Simulation summary

Formula; Symmetry; Case; Theory; Result
Y2Sc4AlN7; R-3m; neutral N vacancy (site 2 of 4), 42-atom cell, from the pure elements; PET-OMAD-S (machine-learned potential); ΔEf 3.48 eV
Au5Zn4Ge; P4/mmm; (110) face, 9.1 Å thick layer; DFT (PBEsol); work function 4.84 eV